Calculated properties

Task: estimate the r²SCAN result for Os_{Al} in wurtzite AlN (P63mc) (net spin 1 μB at charge +2 and 0 μB at charge +1) (remark: the carrier changes its orbital on the way; such barriers missed their lab check, and real ones can be far lower).
Answer: Marcus capture barrier (hole capture at charge +1) 0.04 eV

Task: estimate the r²SCAN+rVV10 result for a surface Si atom (bonded to 4 Si; 1.1 Å below the adsorbate-free surface's top heavy atom; one of 2 alike) beside reacted AlMe2Cl (split into CH3AlCl (on Si) and CH3 (on Si)) on bare Si(111) reconstructed 2×2 with adatoms and rest atoms (coverage 0.65 per nm²) (remark: the real surface's full reconstruction is left out; other products may be lower).
Answer: shortest bond length Si-Si 2.34 Å and longest bond length Si-Si 2.44 Å

Q: What does r²SCAN give for a Zn atom (bonded to 3 O; 3.97 Å from the defect) at an O vacancy with one H 4.0 Å away (charge +1; as H on metal; the missing O was bonded to 1 In and 2 Zn; the metals nearest to the vacant site are Zn at 1.8 Å, In at 2.2 Å, Zn at 2.3 Å, In at 2.8 Å and Ga at 3.1 Å) in a-InGaZnO4 (cooling rate 270 K/ps) (remark: such values missed their lab check; a learned potential made the glass; includes a lasting rearrangement of the glass)?
A: The quadrupole coupling C_Q of ⁶⁷Zn is 38.2 MHz and the field-gradient asymmetry η is 0.58.

Q: What does r²SCAN on HSE06 geometries give for a nearest-neighbor B_{Mg}–Ti_{Mg} pair in MgO (Fm-3m) (charge -1, spin 1, about Cs symmetry, nucleus: O with 4 Mg at 1.89 to 2.09 Å and 1 Ti at 2.08 Å, 2.08 Å from the atom with the most spin)?
A: The quadrupole coupling eQVzz/h of ¹⁷O is 3.86 MHz and the net spin on the atom (in its Voronoi cell) is -0.005 electrons.

Task: estimate the r²SCAN result for a Zn atom (bonded to 5 O; to 4 O without the defect; 3.65 Å from the defect) at interstitial H (charge -1; as a hydroxyl; nearest metals Ga at 2.3 Å, Zn at 2.4 Å, Zn at 2.7 Å, In at 2.8 Å and Ga at 2.8 Å) in a-InGaZnO (In:Ga:Zn = 1:3:2) (remark: such values missed their lab check; a learned potential made the glass; metals trap two of the electrons, and in HSE06 such forms are almost never as stable as charge +1; includes a lasting rearrangement of the glass).
Answer: quadrupole coupling C_Q of ⁶⁷Zn -25.7 MHz and field-gradient asymmetry η 0.71

Q: What does HSE06 ΔSCF on r²SCAN geometries give for a nearest-neighbor Sn_{In}–Vac_{P} pair in ZB InP (charge 0, atom: In with 3 P at 2.59 to 2.71 Å and 1 In at 3.05 Å, 2.1 Å from the defect) (remark: such values missed their lab check, which had only other elements; one k-point can split like atoms by about 0.3 eV)?
A: The core-level In 3d binding-energy shift (relative to the perfect crystal) is -0.18 eV.

Task: estimate the LC-ωPBE-D3(BJ)/SMD//B3LYP-D4 result for the aqueous oxidation of the Si-Si bond of SiF3-SiH2PH2 (a cluster model of phosphorus-doped silicon) by H2O2 (3 further explicit waters, etchant at 1 mol/L, multistep oxidation) (remark: this method missed its lab check; the change with temperature is unreliable).
Answer: log10 of the Eyring rate per bond in s⁻¹ (80 °C, 1 mol/L of etchant) 0.2

Task: estimate the HSE06 on r²SCAN geometries result for an O atom (bonded to 4 In; 3.00 Å from the defect) at an O vacancy (charge 0; the missing O was bonded to 4 In; nearest metals In at 1.7 Å, In at 2.3 Å, In at 2.6 Å, In at 2.7 Å and Ga at 2.9 Å) in amorphous oxide of In and Ga in the atomic ratio 3:1 (remark: such values missed their lab check; a learned potential made the glass; it may ionize in a larger cell).
Answer: quadrupole coupling C_Q of ¹⁷O 3.11 MHz

Q: What does harmonic transition-state theory on optB88-vdW//rev-vdW-DF2 give for SiH2F* → SiH2* + F* on Pt(111) (remark: the same calculation in rev-vdW-DF2 missed its lab check on barriers; only an estimate, as no saddle converged; further bonds break past the saddle)?
A: The log10 of the forward rate constant in s⁻¹ (200 °C) is -2.3, the log10 of the forward rate constant in s⁻¹ (300 °C) is 0.4 and the log10 of the forward rate constant in s⁻¹ (400 °C) is 2.3.

Task: estimate the r²SCAN result for an oxygen vacancy near the a-Al2O3/β-Ga2O3(-201) interface (5.0 Å into the amorphous Al2O3 from interface 1) (remark: one site in one model; one charge is only metastable; the same calculation in HSE06 missed its lab check).
Answer: transition level above valence band of β-Ga2O3 (+1/0) 3.29 eV

Task: estimate the r²SCAN result for an O atom (bonded to 3 Ga at 1.87 to 2.11 Å) in amorphous oxide of Ga and Zn in the atomic ratio 5:1 (defect-free, quenched sample 5) (remark: such values missed their lab check; a learned potential made the glass).
Answer: quadrupole coupling C_Q of ¹⁷O 3.35 MHz and field-gradient asymmetry η 0.67

Q: What does r²SCAN ΔSCF on r²SCAN+rVV10 geometries give for a C atom (bonded to 3 H and Ga; one of 3 alike) of intact adsorbed GaMe3 on α-quartz SiO2(10-10) bearing 7.6 vicinal Si-OH per nm² (coverage 0.76 per nm²) (remark: its lab check passed, but had no case like this)?
A: The core-level C 1s binding energy (from the vacuum level of the adsorbate-free surface, calibrated to one measured line) is 288.96 eV.

Q: What does r²SCAN on HSE06 geometries give for N on O's site next to Nb on Zr's site in monoclinic ZrO2 (P21/c) (charge -1, spin 1/2, on the O site with 4 Zr at a mean 2.21 Å, about C1 symmetry, nucleus: Nb with 6 O at 2.03 to 2.28 Å and 1 N at 2.04 Å, part of the defect and with the most spin)?
A: The net spin on the atom (in its Voronoi cell) is 0.726 electrons.

Task: estimate the RPBE + harmonic transition-state theory on rescaled r²SCAN geometries and vibrations result for diffusion of interstitial P in RhSi (Pnma) (at rest P takes a site of Si and pushes that atom out, in the fastest direction, along [010], under 1 bar of P2, as if the solution stayed dilute and no compound formed) (remark: not checked against measurements; the lowest interstitial has a host atom off its site, which may take a high barrier to reach; in the undisturbed crystal it would dissolve less, bind to vacancies more strongly and perhaps move faster; one saddle of the network is mostly a move of host atoms, with an assumed prefactor; one hop wasn't confirmed by a DFT saddle, so a barrier may be higher; reaching this path from the most stable site may cost more).
Answer: log10 of the permeability in atoms/(m s) (100 °C) -19.9, log10 of the permeability in atoms/(m s) (400 °C) -3.5 and log10 of the permeability in atoms/(m s) (800 °C) 4.1

Task: estimate the PBEsol on r²SCAN geometries result for a vanadium-on-Ru substitution in Al3Ru2 (I4/mmm) (remark: not checked against measurements).
Answer: solution energy (against bulk V and bulk Ru) 1.45 eV

Q: What does G0W0@ωB97X-D3(BJ)//ωB97X-D3(BJ) give for gaseous SnCl2(OtBu) (name: (tert-butoxo)dichlorotin) (remark: not checked against measurements)?
A: The binding energy of occupied level 7 (counted from the highest, with levels of like energy grouped) is 12.0 eV, the binding energy of occupied level 8 (counted from the highest, with levels of like energy grouped) is 12.1 eV, the binding energy of occupied level 9 (counted from the highest, with levels of like energy grouped) is 12.4 eV, the binding energy of occupied level 10 (counted from the highest, with levels of like energy grouped) is 12.8 eV, the binding energy of occupied level 11 (counted from the highest, with levels of like energy grouped) is 12.9 eV and the binding energy of occupied level 12 (counted from the highest, with levels of like energy grouped) is 13.3 eV.